Calculated properties

interstitial H near the interface of Al2O3 on As-terminated In0.5Ga0.5As(001), As-terminated lower (001) surface of In0.5Ga0.5As adjoining Al2O3 (interface 2), 1.6 Å into In0.5Ga0.5As, attached to 1 As when the charge is +1 and 1 As when it is -1 by HSE06 (remark: one site in one model; one charge is only metastable; this method missed its lab check) -> +1/0 CTL relative to the In0.5Ga0.5As VBM 0.63 eV, thermodynamic transition level (+1/0), energy below the conduction band edge of In0.5Ga0.5As -0.11 eV, E(+1/0) − EV, with EV of amorphous Al2O3 4.21 eV, trap level (+1/0) below EC of a-Al2O3 1.23 eV